First-principles data

We ran r²SCAN on N at the Σ5 (210)[001] symmetric tilt grain boundary in fcc Cu (one solute atom per 0.86 nm²) (remark: only its sign was checked against measurements) and found that its Rice-Wang change in cleavage work per impurity atom (negative when embrittling), impurity left in place on cleavage is -0.38 eV and its W_sep(segregated) − W_sep(clean), as-cleaved solute position is -0.07 J/m².